Crystal, Symmetry, Functional, Electron density of states mass [m_e], Effective density of conduction states at 300 K [per cm³], Distance to the next conduction band [eV], Hole mass [m_e], Hole density of states mass [m_e], Effective density of valence states at 300 K [per cm³]
Cl6 Cs1 K1 Pb1, P312, r2SCAN+rVV10, 1.9, 6.3e+19, 4.47, 29, 24, 3e+21
Ce1 N6 Sr3 Th2, C2/m, r2SCAN, 5.7, 3.4e+20, 0.01, 1.1, 3.1, 1.3e+20